r2SCAN meta-GGA predicts that Ru5Sc2Si3 (Cmc21) has a mean Bader atomic volume of scandium of 10.0 Å³, a mean Bader atomic volume of ruthenium of 18.1 Å³ and a mean Bader atomic volume of silicon of 12.0 Å³.